Simulation summary

PtPdSe₄ (space group P2/m) / rev-vdW-DF2 / average Se-site bond length (3 nearest neighbors): 2.541 Å
HfTi2VSe8 (space group P2) / PBE / average Se-site bond length (3 nearest neighbors): 2.594 Å
FeNbSe₄ (space group P2/m) / rev-vdW-DF2 / average Se-site bond length (3 nearest neighbors): 2.509 Å
ZrMoSe₄ (space group P2/m) / rev-vdW-DF2 / average Se-site bond length (3 nearest neighbors): 2.626 Å